Simulation summary

Compound, Case, Method, Remark, Minimum bond length from adsorbed-species hydrogen to surface rhodium [Å], Internal H-H bond length of the adsorbate [Å]
H₂ on Rh(211) in the presence of preadsorbed acac (2.2 ligands/nm²), "1.78 nm² cell, acac: acetylacetonate", rev-vdW-DF2, it may split as it lands, 1.69, 0.91